Computed values

| Crystal | Space group | System | Theory | Remark | Result |
|---|---|---|---|---|---|
| La$_{2}$Ir$_{2}$Pt$_{4}$Zn | No. 12 | - | PET-OMAD-S (machine-learned potential) | - | transverse sound velocity v$_{t}$ of the polycrystalline aggregate 1.718 km s⁻¹; Debye temperature from elastic constants 218.3 K |
| PtCu$_{3}$Zn$_{4}$ | No. 51 | neutral Zn vacancy defect (site 1 of 2), 32-atom cell | GGA-PBEsol | - | D(E) averaged from about 0.4 eV below to about 0.4 eV above E$_{F}$ 0.303 states/eV per atom |
| β-UCdO$_{4}$ | - | neutral U-on-Cd antisite defect, 24-atom cell | GGA-PBEsol | - | calculated largest gap near E$_{F}$ 1.936 eV; calculated electronic gap between occupied and empty levels 0.000 eV |
| SrMgIn$_{2}$Al | No. 119 | Cd incorporated on the Mg sublattice, 1 in 5 | r²SCAN | - | ΔE$_{sub}$ 0.14 eV |
| ordered Al$_{0.5}$In$_{0.5}$O | No. 107 | - | r²SCAN | - | calculated band gap E$_{g}$ 2.92 eV |
| ZrS$_{2}$I$_{2}$ | No. 12 | 2D sheet, 2 layers | LDA | - | valence band maximum below the vacuum level 6.01 eV |
| BaIn$_{2}$Te$_{4}$ | No. 97 | (100) surface, 8.5 Å film | GGA-PBEsol | - | γ$_{surf}$ 0.22 J/m² |
| Ga$_{6}$Al$_{2}$As$_{7}$Sb | No. 8 | - | AM05 | - | calculated band gap E$_{g}$ 0.43 eV |
| Ag$_{2}$SO$_{3}$ | No. 14 | (001) surface, 9.4 Å film | PET-OMAD-S (machine-learned potential) | - | γ$_{surf}$ 0.28 J/m² |
| thortveitite-type Co$_{2}$P$_{2}$O$_{7}$ | - | (110) surface, 10.0 Å film | GGA-PBEsol | - | WF 5.59 eV |
| MgZn$_{3}$Hf$_{4}$N$_{8}$ | No. 5 | - | SevenNet-0+D3(BJ) (machine-learned potential) | - | ΔE$_{f}$ -1.12 eV per atom |
| Mg$_{2}$PbSnSe$_{4}$ | No. 25 | neutral Se vacancy defect (site 3 of 4), 32-atom cell | MVS | - | calculated largest gap near E$_{F}$ 0.253 eV; calculated electronic gap between occupied and empty levels 0.253 eV |
| Mg$_{4}$Zr$_{2}$Ag$_{3}$AuGa$_{4}$ | No. 6 | - | r²SCAN | - | reflectance (589 nm) 46.48 %; real part of the complex refractive index at 589 nm 3.371; Im(ñ) at 589 nm 2.468; real part of the complex refractive index at 193 nm 0.845; Im(ñ) at 193 nm 1.856 |
| TaRu$_{3}$Ge$_{2}$ | No. 123 | - | GGA-PBEsol | - | single-crystal elastic constant C33 373.3 GPa; single-crystal elastic constant C44 74.94 GPa; Poisson's ratio ν$_{H}$ in the Hill approximation 0.345; longitudinal wave speed c$_{L}$ in a polycrystal 5.468 km s⁻¹; transverse sound velocity v$_{t}$ of the polycrystalline aggregate 2.657 km s⁻¹; Debye temperature from elastic constants 367.8 K |
| Ti2S3Te | Pm | - | PBEsol+DMFT | - | largest persistent d-electron local moment in the paramagnet 0.101 Bohr magnetons; largest instantaneous d-shell magnetic moment 1.496 Bohr magnetons; ratio of the quasiparticle effective mass to the band mass 1.114 |
| GaSF | - | Br incorporated on the S sublattice in a sheet, 1 in 12 | HSE | - | calculated largest gap near E$_{F}$ 4.323 eV; calculated electronic gap between occupied and empty levels 0.000 eV |
| Pt$_{2}$NiCuAl$_{6}$ | No. 8 | - | GGA-PBEsol | - | wavenumber of the lowest-lying optical phonon at the Brillouin zone centre (negative if imaginary) 103.0 cm^-1 |
| Pb$_{7}$S$_{3}$Se$_{4}$ | No. 8 | Te incorporated on the Se sublattice (site 1 of 4), 1 in 12 | r²SCAN | - | ΔE$_{sub}$ 0.51 eV |
| Na$_{3}$Ca$_{2}$TaO$_{6}$ | No. 70 | (001) surface, 4.9 Å film | optB88-vdW | doubtful: it includes the strain energy of another functional's geometry | γ$_{surf}$ 1.29 J/m² |
| Y$_{3}$Pd$_{8}$Au | No. 8 | Cu incorporated on the Pd sublattice (site 4 of 4), 1 in 24 | WC | doubtful: the cells may differ in a second way, such as a distortion that only some of them made, so their differences needn't come from the stated change | D(E) averaged from about 0.4 eV below to about 0.4 eV above E$_{F}$ 0.460 states/eV per atom |
| Mg$_{2}$Ir$_{3}$Zn$_{3}$ | No. 38 | - | GGA-PBEsol | - | D(E) averaged from about 0.2 eV below to about 0.2 eV above E$_{F}$ 0.527 states/eV per atom; arithmetic mean of the Voigt and Reuss shear moduli 63.86 GPa; E$_{Hill}$ 168.9 GPa; Poisson's ratio ν$_{H}$ in the Hill approximation 0.322; longitudinal wave speed c$_{L}$ in a polycrystal 4.585 km s⁻¹; transverse sound velocity v$_{t}$ of the polycrystalline aggregate 2.348 km s⁻¹ |
| CoNi$_{5}$Cu$_{4}$ | No. 123 | Zn incorporated on the Cu sublattice (site 2 of 2), 12.5% Zn | GGA-PBEsol | - | cell length a 2.484 angstrom; c-axis length 17.45 angstrom; average distance from the impurity site to the 12 nearest atoms 2.492 angstrom; ΔV$_{atom}$/V$_{atom}$ 0.608 % |
| AgCuSb | I4/mmm | (100) surface, 8.3 Å film | r²SCAN | - | avg. NN distance r$_{NN}$ 2.625 angstrom; slab thickness between the outermost nuclei 6.537 angstrom; minimum interatomic distance 2.574 angstrom |
| NbMo3 | R-3m | (0001) surface, 3.7 Å film | r²SCAN | - | calculated band gap E$_{g}$ 0.00 eV |